Calculated properties

Co1 Cr1 Hf1 in Amm2, neutral missing hafnium atom (next to 5 Co, 7 Cr and 4 Hf), 36-atom host supercell; GGA-PBEsol; average DOS within approximately ±0.4 eV of the Fermi level: 1.142 states/eV per atom
Mg2 Ru2 Sn1, (100) surface slab, thickness ≈ 10 Å, indices referred to the ordered cell, Cd substituted for the outermost Mg; HISS; computed electronic band gap: 0.00 eV
As3 B1 Ga2 in I$\bar{4}$m2; GGA-PBEsol; mean atomic volume: 19.3 Å³/atom
Ge7 Rh5 in I4mm, neutral germanium antisite on the rhodium site (5-fold site), 36-atom host supercell; r2SCAN+SOC; average DOS within approximately ±0.4 eV of the Fermi level: 0.340 states/eV per atom